Calculated properties

missing O atom near the interface of SiO2 on a relaxed Si0.25Ge0.75(001) substrate, 1.5 Å into the amorphous SiO2 from interface 1, at a site bonded to 2 Si by HSE06 (remark: one site in one model; one charge is only metastable; not converged with the cell's size; this method missed its lab check) → vertical level above valence band of Si0.25Ge0.75 (charge +2 to +1) -0.01 eV, relaxation energy after the vertical transition (charge +2 to +1) 0.44 eV, mass-weighted displacement ΔQ between the charge states (+2/+1) 3.5 amu^½ Å